DFT results

## InPd4BiSb2 in Cm, Cm order
PET-OMat-S (machine-learned potential) results
bulk modulus K: 92 GPa

## CaSn3 in #221
MACE-MPA-0 (machine-learned potential) results
bulk modulus K: 42 GPa

## In5GaAlSb7 in R3m
PET-MAD-S 1.6 (machine-learned potential) results
bulk modulus K: 53 GPa

## K2NaBi in #194
r2SCAN meta-GGA results
bulk modulus K: 14 GPa

## C2H5F6N2Bi in #14
rVV10 results
bulk modulus K: 13 GPa

## Mg2CoAl in #194, with the lattice vectors of Mg2PtAl
HISS results
bulk modulus K: 55 GPa

## AgNa2Cl3 in #164
DFT-LDA results
bulk modulus K: 41 GPa

## Ta3TiMn8In4 in #221
PET-OMat-S (machine-learned potential) results
bulk modulus K: 100 GPa